| formula | symmetry | system | functional | work function Φ [eV] |
|---|---|---|---|---|
| Hf2S | P6_3/mmc | (10-10) surface plane | r2SCAN+rVV10 | 4.26 |